orthorhombic ordered Ta0.5Nb0.5WS4 (#44)
functional: DFT (r2SCAN)
D(E) averaged from about 0.4 eV below to about 0.4 eV above EF: 0.331 states/eV per atom

SnGe3 (R3m), neutral H interstitial, 28-atom cell
functional: rSCAN
D(E) averaged from about 0.4 eV below to about 0.4 eV above EF: 0.135 states/eV per atom

FeAl2B6 (R-3m), Ge substituting for Al, 25% Ge
functional: DFT (LDA)
D(E) averaged from about 0.4 eV below to about 0.4 eV above EF: 0.279 states/eV per atom
spin polarisation near the Fermi level: 16.03 %
M_tot per cell: 2.896 Bohr magnetons
largest atomic spin magnetic moment: 1.621 Bohr magnetons

tetragonal RuO2 (ruthenium oxide) (#136), neutral B interstitial, cell size N_atoms = 24
functional: AM05
D(E) averaged from about 0.4 eV below to about 0.4 eV above EF: 0.527 states/eV per atom

MgNi2P (Pnma)
functional: DFT-PBE
D(E) averaged from about 0.4 eV below to about 0.4 eV above EF: 0.384 states/eV per atom

tetragonal HfC (hafnium carbide) (#139), P-for-C substitution, 1-in-16 doping, with -0.8% equibiaxial strain parallel to (001)
functional: revPBE
D(E) averaged from about 0.4 eV below to about 0.4 eV above EF: 0.150 states/eV per atom

Ta2SiGe (Imm2), neutral Si interstitial, 32-atom cell
functional: vdW-DF-C09
D(E) averaged from about 0.4 eV below to about 0.4 eV above EF: 0.452 states/eV per atom

trigonal As3 B2 Ga1 (#156)
functional: DFT-PBEsol
D(E) averaged from about 0.4 eV below to about 0.4 eV above EF: 0.115 states/eV per atom

monoclinic Ti-Mo-Al-Ga compound Ti3Mo3Al11Ga (#8), dopants on mutually distant sites
functional: DFT (r2SCAN)
remark: doubtful: the cells may differ in a second way, such as a distortion that only some of them made, so their differences needn't come from the stated change
D(E) averaged from about 0.4 eV below to about 0.4 eV above EF: 0.565 states/eV per atom

orthorhombic NbW2MoSe8 (niobium tungsten molybdenum selenide) (#25)
functional: DFT (LDA)
D(E) averaged from about 0.4 eV below to about 0.4 eV above EF: 0.268 states/eV per atom

monoclinic ordered Ta0.5Nb0.5As0.25P0.75 (#5)
functional: optB86b-vdW
D(E) averaged from about 0.4 eV below to about 0.4 eV above EF: 0.217 states/eV per atom

TaWN2 (Pmm2)
functional: PW91
D(E) averaged from about 0.4 eV below to about 0.4 eV above EF: 0.382 states/eV per atom